DFT results

formula, space group, method, computed fundamental gap at the DD-RSH-CAM level [eV], lab value
tetragonal tungsten trioxide, No. 129, DD-RSH-CAM, 2.50, WO3 (phase not stated): band gap 2.8 eV (orthorhombic)